DFT results

A surface O atom (bonded to H and Si, and to Al of the adsorbate; level with the adsorbate-free surface's top heavy atom) beside the adsorbed product of the step O-AlMe(OiPr)* + H → O-Al(OiPr)* + CH4 (earlier: AlMe2(OiPr) monomer binds at O-H and loses Me as CH4) on OH-terminated α-cristobalite SiO2(101) bearing 4.9 single Si–OH groups per square nanometer (adsorbed at an areal density of 0.61/nm²) was studied in r²SCAN+rVV10 (remark: the product may have lower forms), where its d(O–H) equals 0.97 angstrom, its d(O–Si) equals 1.69 angstrom and its substrate–adsorbate bond distance d(O–Al) equals 2.00 angstrom.